First-principles data

gaseous Si(nBu)F3, name: butyltrifluorosilane
functional: binary-encounter-Bethe (BEB) theory on Hartree-Fock orbitals with an ωB97M-V threshold
remark: not checked against measurements
total electron-impact ionization cross section at 12 eV: 0.0537 Å²
total electron-impact ionization cross section at 15 eV: 0.680 Å²
total electron-impact ionization cross section at 20 eV: 3.05 Å²
total electron-impact ionization cross section at 30 eV: 7.95 Å²
total electron-impact ionization cross section at 50 eV: 12.8 Å²
total electron-impact ionization cross section at 70 eV: 14.3 Å²

gaseous InEtCl2, name: dichloro(ethyl)indium
functional: binary-encounter-Bethe (BEB) theory on Hartree-Fock orbitals with an ωB97M-V threshold
remark: not checked against measurements
total electron-impact ionization cross section at 12 eV: 0.227 Å²
total electron-impact ionization cross section at 15 eV: 1.86 Å²
total electron-impact ionization cross section at 20 eV: 5.43 Å²
total electron-impact ionization cross section at 30 eV: 10.2 Å²
total electron-impact ionization cross section at 50 eV: 14.2 Å²
total electron-impact ionization cross section at 70 eV: 15.1 Å²

gaseous HfH3(SH), name: trihydrido(sulfanyl)hafnium
functional: binary-encounter-Bethe (BEB) theory on Hartree-Fock orbitals with an ωB97M-V threshold
remark: not checked against measurements; Hartree-Fock's electronic state may differ from DFT's
total electron-impact ionization cross section at 12 eV: 0.298 Å²
total electron-impact ionization cross section at 15 eV: 1.95 Å²
total electron-impact ionization cross section at 20 eV: 4.63 Å²
total electron-impact ionization cross section at 30 eV: 7.62 Å²
total electron-impact ionization cross section at 50 eV: 9.42 Å²
total electron-impact ionization cross section at 70 eV: 9.54 Å²

gaseous AlH2Me, name: dihydrido(methyl)aluminium
functional: binary-encounter-Bethe (BEB) theory on Hartree-Fock orbitals with an ωB97M-V threshold
remark: not checked against measurements
total electron-impact ionization cross section at 12 eV: 0.285 Å²
total electron-impact ionization cross section at 15 eV: 1.15 Å²
total electron-impact ionization cross section at 20 eV: 3.13 Å²
total electron-impact ionization cross section at 30 eV: 5.49 Å²
total electron-impact ionization cross section at 50 eV: 7.00 Å²
total electron-impact ionization cross section at 70 eV: 7.09 Å²

gaseous CH2, name: methylene
functional: binary-encounter-Bethe (BEB) theory on Hartree-Fock orbitals with an ωB97M-V threshold
remark: not checked against measurements
total electron-impact ionization cross section at 12 eV: 0.105 Å²
total electron-impact ionization cross section at 15 eV: 0.401 Å²
total electron-impact ionization cross section at 20 eV: 0.964 Å²
total electron-impact ionization cross section at 30 eV: 1.86 Å²
total electron-impact ionization cross section at 50 eV: 2.60 Å²
total electron-impact ionization cross section at 70 eV: 2.75 Å²

gaseous SeO2(OH), name: hydroxodioxoselenium
functional: binary-encounter-Bethe (BEB) theory on Hartree-Fock orbitals with an ωB97M-V threshold
remark: not checked against measurements; its ionization threshold is unsure
total electron-impact ionization cross section at 12 eV: 0.0299 Å²
total electron-impact ionization cross section at 15 eV: 0.312 Å²
total electron-impact ionization cross section at 20 eV: 1.38 Å²
total electron-impact ionization cross section at 30 eV: 3.59 Å²
total electron-impact ionization cross section at 50 eV: 5.85 Å²
total electron-impact ionization cross section at 70 eV: 6.69 Å²

gaseous SiCl3(OSiH3), name: trichloro(siloxy)silane
functional: binary-encounter-Bethe (BEB) theory on Hartree-Fock orbitals with an ωB97M-V threshold
remark: not checked against measurements
total electron-impact ionization cross section at 12 eV: 0.0350 Å²
total electron-impact ionization cross section at 15 eV: 1.21 Å²
total electron-impact ionization cross section at 20 eV: 4.93 Å²
total electron-impact ionization cross section at 30 eV: 10.4 Å²
total electron-impact ionization cross section at 50 eV: 15.0 Å²
total electron-impact ionization cross section at 70 eV: 15.9 Å²

gaseous GeS, name: germanium monosulfide
functional: binary-encounter-Bethe (BEB) theory on Hartree-Fock orbitals with an ωB97M-V threshold
remark: not checked against measurements
total electron-impact ionization cross section at 12 eV: 1.00 Å²
total electron-impact ionization cross section at 15 eV: 2.53 Å²
total electron-impact ionization cross section at 20 eV: 4.53 Å²
total electron-impact ionization cross section at 30 eV: 6.68 Å²
total electron-impact ionization cross section at 50 eV: 7.78 Å²
total electron-impact ionization cross section at 70 eV: 7.60 Å²

gaseous BiF4, name: bismuth tetrafluoride
functional: binary-encounter-Bethe (BEB) theory on Hartree-Fock orbitals with an ωB97M-V threshold
remark: not checked against measurements; its ionization threshold is unsure
total electron-impact ionization cross section at 12 eV: 0.00660 Å²
total electron-impact ionization cross section at 15 eV: 0.0923 Å²
total electron-impact ionization cross section at 20 eV: 0.635 Å²
total electron-impact ionization cross section at 30 eV: 2.77 Å²
total electron-impact ionization cross section at 50 eV: 5.19 Å²
total electron-impact ionization cross section at 70 eV: 6.27 Å²

gaseous ZnClI, name: chloroiodozinc
functional: binary-encounter-Bethe (BEB) theory on Hartree-Fock orbitals with an ωB97M-V threshold
remark: not checked against measurements
total electron-impact ionization cross section at 12 eV: 0.757 Å²
total electron-impact ionization cross section at 15 eV: 2.63 Å²
total electron-impact ionization cross section at 20 eV: 5.39 Å²
total electron-impact ionization cross section at 30 eV: 8.47 Å²
total electron-impact ionization cross section at 50 eV: 10.6 Å²
total electron-impact ionization cross section at 70 eV: 10.7 Å²

gaseous PCl5, name: phosphorus pentachloride
functional: binary-encounter-Bethe (BEB) theory on Hartree-Fock orbitals with an ωB97M-V threshold
remark: not checked against measurements
total electron-impact ionization cross section at 12 eV: 0.250 Å²
total electron-impact ionization cross section at 15 eV: 1.87 Å²
total electron-impact ionization cross section at 20 eV: 6.00 Å²
total electron-impact ionization cross section at 30 eV: 11.9 Å²
total electron-impact ionization cross section at 50 eV: 16.7 Å²
total electron-impact ionization cross section at 70 eV: 17.7 Å²

gaseous GeCl3(NSi2H6), name: trichloro(disilylamino)germane
functional: binary-encounter-Bethe (BEB) theory on Hartree-Fock orbitals with an ωB97M-V threshold
remark: not checked against measurements
total electron-impact ionization cross section at 12 eV: 0.242 Å²
total electron-impact ionization cross section at 15 eV: 1.94 Å²
total electron-impact ionization cross section at 20 eV: 7.03 Å²
total electron-impact ionization cross section at 30 eV: 14.2 Å²
total electron-impact ionization cross section at 50 eV: 19.8 Å²
total electron-impact ionization cross section at 70 eV: 20.7 Å²

gaseous AsHCl2, name: dichloroarsine
functional: binary-encounter-Bethe (BEB) theory on Hartree-Fock orbitals with an ωB97M-V threshold
remark: not checked against measurements
total electron-impact ionization cross section at 12 eV: 0.248 Å²
total electron-impact ionization cross section at 15 eV: 1.37 Å²
total electron-impact ionization cross section at 20 eV: 3.99 Å²
total electron-impact ionization cross section at 30 eV: 7.30 Å²
total electron-impact ionization cross section at 50 eV: 9.80 Å²
total electron-impact ionization cross section at 70 eV: 10.1 Å²

gaseous BBr3, name: boron tribromide
functional: binary-encounter-Bethe (BEB) theory on Hartree-Fock orbitals with an ωB97M-V threshold
remark: not checked against measurements
total electron-impact ionization cross section at 12 eV: 0.254 Å²
total electron-impact ionization cross section at 15 eV: 2.15 Å²
total electron-impact ionization cross section at 20 eV: 5.56 Å²
total electron-impact ionization cross section at 30 eV: 9.68 Å²
total electron-impact ionization cross section at 50 eV: 12.6 Å²
total electron-impact ionization cross section at 70 eV: 12.9 Å²

gaseous ScBr2(NH2), name: amidodibromoscandium
functional: binary-encounter-Bethe (BEB) theory on Hartree-Fock orbitals with an ωB97M-V threshold
remark: not checked against measurements; Hartree-Fock's electronic state may differ from DFT's
total electron-impact ionization cross section at 12 eV: 0.566 Å²
total electron-impact ionization cross section at 15 eV: 2.97 Å²
total electron-impact ionization cross section at 20 eV: 6.53 Å²
total electron-impact ionization cross section at 30 eV: 10.6 Å²
total electron-impact ionization cross section at 50 eV: 13.5 Å²
total electron-impact ionization cross section at 70 eV: 13.8 Å²

gaseous AlH3(CO), name: carbonyltrihydridoaluminium
functional: binary-encounter-Bethe (BEB) theory on Hartree-Fock orbitals with an ωB97M-V threshold
remark: not checked against measurements
total electron-impact ionization cross section at 12 eV: 0.394 Å²
total electron-impact ionization cross section at 15 eV: 1.44 Å²
total electron-impact ionization cross section at 20 eV: 3.04 Å²
total electron-impact ionization cross section at 30 eV: 5.31 Å²
total electron-impact ionization cross section at 50 eV: 6.83 Å²
total electron-impact ionization cross section at 70 eV: 7.01 Å²

gaseous RhO(OH)2, name: dihydroxooxorhodium
functional: binary-encounter-Bethe (BEB) theory on Hartree-Fock orbitals with an ωB97M-V threshold
remark: not checked against measurements; Hartree-Fock's electronic state may differ from DFT's
total electron-impact ionization cross section at 12 eV: 0.135 Å²
total electron-impact ionization cross section at 15 eV: 0.597 Å²
total electron-impact ionization cross section at 20 eV: 2.12 Å²
total electron-impact ionization cross section at 30 eV: 4.92 Å²
total electron-impact ionization cross section at 50 eV: 7.67 Å²
total electron-impact ionization cross section at 70 eV: 8.67 Å²